Calculations on rhombohedral Li$_{2}$AgGe (R$\bar{3}$m) with DFT (r2SCAN) yield a lightness in the CIE L*a*b* color space of 70, a colour parameter a* of 17, a CIELAB yellow-blue coordinate b* of 16 and a chroma in the CIE L*a*b* colour space of 23.